Computed values

PBEsol ΔSCF on r2SCAN geometries predicts that a Hf atom (bonded to 6 O at 2.05 to 2.44 Å and 2 Pt at 2.99 to 3.43 Å; 3.0 Å into the amorphous HfO2 from the electrode's outer plane) in a stack of a-HfO2 with Pt(111) top and bottom electrodes (remark: atoms' shifts narrowly missed their lab check; one small model of the interface; the stack has a lower, rebuilt form; the shift's zero is unsure by a few tenths of an eV; the frozen core made Hf's shifts 21% too large in test molecules) has a Hf 4f peak shift toward higher binding energy from the average position in a-HfO2 at 3 to 5.5 Å from the metal surface of -0.02 eV, an initial-state part of the Hf 4f XPS chemical shift, measured from the mean peak position 3–5.5 Å away from the metal in the amorphous HfO2 of 0.27 eV and a final-state (relaxation) component of the Hf 4f chemical shift referenced to the mean peak position in amorphous HfO2 at 3 to 5.5 Å from the metal of -0.29 eV. HSE06 ΔSCF on r2SCAN geometries gives Hf on In's site next to a vacancy of Zn in InGaZnO4 (space group P2/m) (Ga and Zn ordered in rows, charge -1, on the In site with 6 O at 2.17 to 2.23 Å, atom: Hf with 7 O at 1.99 to 2.43 Å, part of the defect) (remark: such values missed their lab check, which had only other elements; the frozen core may make Hf's shifts 10 to 20% too large) a Hf 4f core-level binding energy shift relative to substitutional Hf on the Ga site in charge state +1 of -0.63 eV. HSE06 ΔSCF gives a Hf atom (bonded to 5 O at 1.96 to 2.12 Å; 2.9 Å from the defect's centre; 2.2 Å into the amorphous HfO2 from the interface) at an O vacancy with added H (charge +3; 0.2 Å into the amorphous InGaZnO4 from the interface) in a stack of a-HfO2/a-InGaZnO4 stack (remark: atoms' shifts narrowly missed their lab check; one small model of the interface; includes a wider rearrangement of the stack; atoms move off their sites; the passivant doesn't stay bonded at the defect; the frozen core made Hf's shifts 21% too large in test molecules) an E_B(Hf 4f, with defect) − E_B(Hf 4f, same atom without defect) of 0.20 eV. PBEsol ΔSCF on r2SCAN geometries predicts that a Hf atom (bonded to 6 O at 1.96 to 2.25 Å and 1 N at 2.88 Å; 2.8 Å from the defect's centre; 2.8 Å into the monoclinic HfO2(010) from the electrode's outer plane) at an O vacancy (2.0 Å into the monoclinic HfO2(010) from the electrode's outer plane) in a stack of m-HfO2(010) with TiN(001) top and bottom electrodes (remark: atoms' shifts narrowly missed their lab check; one small model of the interface; the stack has a lower, rebuilt form; without the defect, a final state screened by an electron from the metal, up to 1 eV under the poorly screened one; the frozen core made Hf's shifts 21% too large in test molecules) has an E_B(Hf 4f, with defect) − E_B(Hf 4f, same atom without defect) of -0.49 eV, a Hf 4f binding-energy shift excluding final-state screening, vs. the same atom with no defect of -0.31 eV and a final-state relaxation contribution to the Hf 4f BE shift vs. the same atom with no defect of -0.18 eV. r2SCAN ΔSCF predicts that a Mg_Hf-F_O pair in HfZrO4 (space group Pc, #7) (polar orthorhombic phase, Hf and Zr in alternate (001) planes, charge -1, on the O site with 2 Hf at 2.04 to 2.13 Å and 1 Zr at 2.17 Å, atom: Hf with 6 O at 2.02 to 2.23 Å and 1 F at 2.25 Å, 2.3 Å from the defect) (remark: such values missed their lab check, which had only other elements; the frozen core may make Hf's shifts 10 to 20% too large) has a Hf 4f binding energy shift with respect to the pristine bulk of 0.09 eV, an initial-state contribution to the Hf 4f core-level shift relative to the perfect crystal of 0.06 eV and a final-state contribution to the Hf 4f core-level shift relative to the perfect crystal of 0.03 eV. HSE06 ΔSCF gives an added Hf atom (bonded to 6 O at 1.92 to 2.23 Å; 1.1 Å into the amorphous SiO2 from the interface) at interstitial Hf (charge -2; 1.1 Å into the amorphous SiO2 from the interface) in a stack of monoclinic HfO2(001) slab supported on non-crystalline SiO2 (remark: atoms' shifts narrowly missed their lab check; one small model of the interface; includes a wider rearrangement of the stack; atoms move off their sites; the frozen core made Hf's shifts 21% too large in test molecules; includes this model's interface dipole) a ΔBE of Hf 4f (reference: mean line inside monoclinic HfO2, defect absent) of -1.46 eV. r2SCAN ΔSCF predicts that a Hf atom (bonded to 5 O at 2.05 to 2.15 Å; 2.2 Å from the defect's centre; 2.8 Å into the amorphous HfO2 from the electrode's outer plane) at an O vacancy (1.8 Å into the amorphous HfO2 from the electrode's outer plane) in a stack of Ti3AlC(001)/amorphous HfO2/Ti3AlC(001) (remark: atoms' shifts narrowly missed their lab check; one small model of the interface; the stack's own moments are left out; without the defect, a final state screened by an electron from the metal, up to 1 eV under the poorly screened one; a final state screened by an electron from the metal, up to 1 eV under the poorly screened one; the frozen core made Hf's shifts 21% too large in test molecules) has an E_B(Hf 4f, with defect) − E_B(Hf 4f, same atom without defect) of -0.33 eV. r2SCAN ΔSCF on HSE06 geometries gives a Hf atom (bonded to 1 H at 1.90 Å and 7 O at 2.00 to 2.73 Å; bonded to the added H; 1.1 Å into the amorphous HfO2 from the interface) at interstitial H (charge -1; 0.1 Å into the amorphous HfO2 from the interface) in a stack of a-HfO2/a-Al2O3 stack (remark: atoms' shifts narrowly missed their lab check; one small model of the interface; includes a wider rearrangement of the stack; the frozen core made Hf's shifts 21% too large in test molecules) an E_B(Hf 4f, with defect) − E_B(Hf 4f, same atom without defect) of -0.61 eV. PBEsol ΔSCF on HSE06 geometries predicts that a Hf atom (bonded to 6 O at 1.95 to 2.39 Å and 1 H at 1.97 Å; bonded to the added H; 1.4 Å into the orthorhombic Hf0.5Zr0.5O2 from the interface) at interstitial H (charge -1; 1.1 Å into the orthorhombic Hf0.5Zr0.5O2 from the interface) in a stack of (100)-oriented orthorhombic Hf0.5Zr0.5O2 on amorphous SiO2 (remark: atoms' shifts narrowly missed their lab check; one small model of the interface; the alloy is an ordered stand-in; the frozen core made Hf's shifts 21% too large in test molecules) has a core-level Hf 4f binding-energy shift (relative to the mean line inside the orthorhombic Hf0.5Zr0.5O2 without the defect) of -0.43 eV, an initial-state part of the Hf 4f shift (relative to the mean line inside the orthorhombic Hf0.5Zr0.5O2 without the defect) of -0.44 eV and a final-state part of the Hf 4f CLS vs. the mean line in the interior of defect-free o-Hf0.5Zr0.5O2 of 0.01 eV. HSE06 ΔSCF on r2SCAN geometries gives a Vac_O-Sn_Hf pair in baddeleyite-type HfO2 (charge +2, on the O site with 3 Hf at 2.04 to 2.14 Å, atom: Hf with 6 O at 2.03 to 2.19 Å, 2.3 Å from the defect) (remark: such values missed their lab check, which had only other elements; the frozen core may make Hf's shifts 10 to 20% too large) a Hf 4f binding energy shift with respect to the pristine bulk of 0.64 eV. r2SCAN ΔSCF on HSE06 geometries gives a Hf atom (bonded to 6 O at 2.00 to 2.17 Å; 5.7 Å into the amorphous HfO2 from the interface) in a stack of a-HfO2/a-InGaZn4O7 stack (remark: atoms' shifts narrowly missed their lab check; one small model of the interface; the frozen core made Hf's shifts 21% too large in test molecules) an E_B − ⟨E_B⟩ for Hf 4f (average taken inside the amorphous HfO2) of 0.00 eV. r2SCAN ΔSCF on HSE06 geometries predicts that a Hf atom (bonded to 7 O at 2.03 to 2.25 Å; 2.1 Å into the amorphous HfO2 from the interface) in a stack of amorphous La2O3 on amorphous HfO2 (remark: atoms' shifts narrowly missed their lab check; one small model of the interface; the frozen core made Hf's shifts 21% too large in test molecules) has an E_B − ⟨E_B⟩ for Hf 4f (average taken inside the amorphous HfO2) of 0.21 eV.